First-principles data

crystal	symmetry	theory	mixing energy relative to Te and Se in the P3121 structure [meV per atom]
Te5Se	P1, No. 1	DFT (LDA)	1.010